Formula, Space group, Case, Theory, Result, experiment
thallium telluride TlTe2, "Pmmm, #47", -, r2SCAN+rVV10, crystallographic density Dx 7.53 g/cm^3; decomposition energy (negative if stable) 37 meV per atom; cohesive energy 2.60 eV per atom; total DOS at the Fermi energy 0.22 per eV per atom, -
NaOH·3H2O, "P21, #4", -, r2SCAN+rVV10, ΔHf -1.18 eV per atom, -
Be1 O4 S1, "Pc, #7", -, DD-r2SCANH, calculated band-gap energy 11.73 eV, -
sodium vanadium sulfide Na3VS4, "P-421c, #114", -, PBE, ΔHf -1.04 eV per atom, -
AlB2, P6/mmm, -, r²SCAN, bulk modulus B0 194 GPa, bulk modulus = 170 GPa
cesium lithium gallium fluoride Cs2LiGaF6, "P-3m1, #164", -, PBE, crystallographic density Dx 4.16 g/cm^3; decomposition energy (negative if stable) -23 meV per atom; cohesive energy 4.08 eV per atom, -
lithium cobalt rhodium antimonide LiCoRhSb, "P4/nmm, #129", -, r²SCAN, bulk modulus B0 133 GPa, -
NaGaTi2O6, Amm2, -, r²SCAN, ΔHf -2.79 eV per atom, -
DyMg7, P4/mmm, no spin, PBE, crystallographic density Dx 2.89 g/cm^3; total DOS at the Fermi energy 0.49 per eV per atom, -
thallium gadolinium bromide TlGdBr6, "F222, #22", -, r2SCAN+rVV10, magnetization M 0.00 Bohr magnetons per atom, -
Ba2 I1 N1, "R-3m, #166", -, r²SCAN, high-frequency dielectric constant ε∞ (r2SCAN) 5.43, -
yttrium silver oxide YAgO2, "R-3m, #166", -, r2SCANh, magnetization M 0.00 Bohr magnetons per atom, -
hafnium zirconium nitride Hf2ZrN4, "R-3m, #166", -, PBE, crystallographic density Dx 9.77 g/cm^3; decomposition energy (negative if stable) 63 meV per atom; cohesive energy 7.24 eV per atom, -
rubidium magnesium nickel chloride Rb2MgNiCl6, "P4/mmm, #123", -, r2SCAN+rVV10, magnetization M 0.00 Bohr magnetons per atom, -
CsCo2In9 intermetallic, "P6/mmm, #191", -, r²SCAN, ΔHf -0.11 eV per atom, -
Be2 F1 O4 P1, "Cc, #9", -, r²SCAN, mean atomic volume 10.1 Å³/atom, -